Computed values

* Sc₆Ge₂PSe₃ [C2/m, #12]: r²SCAN elastic constant C44 76.0 GPa, elastic constant C55 52.6 GPa, elastic constant C66 48.3 GPa, elastic constant C15 12.6 GPa, elastic constant C25 -5.7 GPa, elastic constant C35 -5.8 GPa
* AgCo₂F₁₂ [P1̄, #2]: r²SCAN+U+rVV10 elastic constant C11 48.9 GPa, elastic constant C12 15.2 GPa, elastic constant C13 17.6 GPa, elastic constant C22 76.9 GPa, elastic constant C23 18.5 GPa, elastic constant C33 42.8 GPa
* Y₂CoGe₂ [C2/m, #12]: r²SCAN elastic constant C46 3.1 GPa
* Fe3O2(BO3) [P2/m]: r²SCAN+U elastic constant C46 2.8 GPa